Simulation summary

Q: What does PBE0-D3(BJ)//ωB97X-D3(BJ) give for the gas-phase dissociative electron attachment e⁻ + GaMe2(OSiMe3) → GaMe2⁻ + OSiMe3 (remark: not checked against measurements)?
A: The thermodynamic energy threshold E_thr at 0 K is 3.79 eV.

Task: estimate the ωB97M-V//ωB97X-D3(BJ) result for the gas-phase reaction e + ZnH(NiPr₂) → Zn(NiPr₂) + H⁺ + 2e (remark: not checked against measurements).
Answer: thermodynamic energy threshold E_thr at 0 K 17.00 eV

Task: estimate the CCSD(T)//ωB97X-D3(BJ) result for the dissociation of an isolated WCl₅ molecule into WCl₄ and Cl⁻ upon capture of a free electron (remark: not checked against measurements).
Answer: thermodynamic energy threshold E_thr at 0 K -0.79 eV

Task: estimate the B2GP-PLYP-D3(BJ)//ωB97X-D3(BJ) result for the gas-phase dissociative electron attachment e⁻ + Ir(dmae) → Ir + dmae⁻ (dmae: 2-dimethylaminoethoxo) (remark: not checked against measurements).
Answer: thermodynamic energy threshold E_thr at 0 K 1.83 eV

Q: What does r²SCAN-D4//ωB97X-D3(BJ) give for the gas-phase dissociative electron attachment e⁻ + SiH3(StBu) → SiH3⁻ + StBu (remark: not checked against measurements)?
A: The thermodynamic energy threshold E_thr at 0 K is 2.15 eV.

Q: What does ωB97M-V//ωB97X-D3(BJ) give for gas-phase dissociative attachment (e + Zr(NH₂)₂ → NH₂⁻ + Zr(NH₂)) (remark: not checked against measurements; a ground state's spin is unsure; spin-contaminated)?
A: The thermodynamic energy threshold E_thr at 0 K is 3.57 eV.

Q: What does B2GP-PLYP-D3(BJ)//ωB97X-D3(BJ) give for the gas-phase dissociative electron attachment e⁻ + MoCl(OEt) → Mo(OEt)⁻ + Cl (remark: not checked against measurements)?
A: The thermodynamic energy threshold E_thr at 0 K is 3.76 eV.

Q: What does B2GP-PLYP-D3(BJ)//ωB97X-D3(BJ) give for the gas-phase reaction e + TiCl₃(O₂CH) → TiCl₂(O₂CH) + Cl⁺ + 2e (remark: not checked against measurements)?
A: The thermodynamic energy threshold E_thr at 0 K is 16.27 eV.

Task: estimate the B2GP-PLYP-D3(BJ)//ωB97X-D3(BJ) result for the gas-phase ion-pair formation e⁻ + nBu → nPr⁺ (rearranged) + CH2⁻ + e⁻ (parent molecule: butyl radical) (remark: not checked against measurements).
Answer: thermodynamic energy threshold E_thr at 0 K 10.75 eV

Task: estimate the B2GP-PLYP-D3(BJ)//ωB97X-D3(BJ) result for the gas-phase dissociative ionization e⁻ + SnMe(NH2) → SnMe + NH2⁺ + 2 e⁻ (remark: not checked against measurements).
Answer: thermodynamic energy threshold E_thr at 0 K 14.32 eV

Task: estimate the ωB97M-V//ωB97X-D3(BJ) result for the gas-phase dissociative electron attachment e⁻ + AlMe(NMe2) → AlMe + NMe2⁻ (remark: not checked against measurements).
Answer: thermodynamic energy threshold E_thr at 0 K 1.75 eV

Q: What does ωB97M-V//ωB97X-D3(BJ) give for the dissociation of an isolated SiH₃(OH) molecule into SiH₂(OH) and H⁻ upon capture of a free electron (remark: not checked against measurements)?
A: The thermodynamic energy threshold E_thr at 0 K is 3.19 eV.

Task: estimate the r²SCAN-D4//ωB97X-D3(BJ) result for gas-phase Ga(CF₃)⁺ production via e⁻ + Ga(CF₃)₂ → Ga(CF₃)⁺ + CF₃ + 2e⁻ (remark: not checked against measurements).
Answer: thermodynamic energy threshold E_thr at 0 K 9.57 eV

Task: estimate the r²SCAN-D4//ωB97X-D3(BJ) result for the gas-phase dissociative electron attachment e⁻ + W(NtBu) → W + NtBu⁻ (remark: not checked against measurements; a ground state's spin is unsure).
Answer: thermodynamic energy threshold E_thr at 0 K 4.60 eV

Task: estimate the B2GP-PLYP-D3(BJ)//ωB97X-D3(BJ) result for dissociative electron attachment to gas-phase MoCl₂I yielding MoCl₂⁻ + I (remark: not checked against measurements).
Answer: thermodynamic energy threshold E_thr at 0 K 0.41 eV

Q: What does B2GP-PLYP-D3(BJ)//ωB97X-D3(BJ) give for the gas-phase dissociative ionization e⁻ + RhMeF2 → RhF2 + CH3⁺ + 2 e⁻ (remark: not checked against measurements)?
A: The thermodynamic energy threshold E_thr at 0 K is 11.58 eV.